DFT results

| Crystal | System | Theory | Distance from the indium centre to a ligand fluorine atom [Å] | d(In–Br) [Å] | Smallest angle between In–Br and In–F bonds at the same In atom [degrees] | θ_max(Br–In–F) [degrees] | ∠F–In–F [degrees] |
|---|---|---|---|---|---|---|---|
| gaseous InF2Br⁻ | doublet, anion of: bromodifluoroindium | ωB97X-D3(BJ) | 2.019 | 2.583 | 107 | 108 | 105 |